First-principles data

## Ti4Rh7Si6 (titanium rhodium silicide) in Im-3m
r2SCAN results
ρ: 7.46 g/cm3
ΔE vs. competing phases: 47 meV/atom
E_coh: 5.92 eV per atom
density of states at the Fermi energy: 0.34 per eV per atom